Simulation summary

Mg_Ga near the a-HfO2/a-InGaZnO4 interface, d_int = 3.1 Å (in a-InGaZnO4, from interface #1) / DFT (r2SCAN) (remark: one site in one model; a metastable level in HSE06; the glass itself may hold the carrier; includes a wider rearrangement of the stack; the same calculation in HSE06 missed its lab check) / transition level above valence band of amorphous InGaZnO4 (0/-1): 0.67 eV
InAs:Sb (F-43m, N_Sb = 2.8×10²⁰ cm⁻³, 1.56% of As sites), regular array of uncharged dopant atoms, r2SCAN+rVV10-optimized cell of the undoped host, spin-orbit effects omitted / DFT (r2SCAN) (remark: not checked against measurements) / dopant scattering potential for electrons (rms matrix element times cell volume, between states 0.45 Å⁻¹ apart and 1.25 eV from the band edge): 53 eV Å³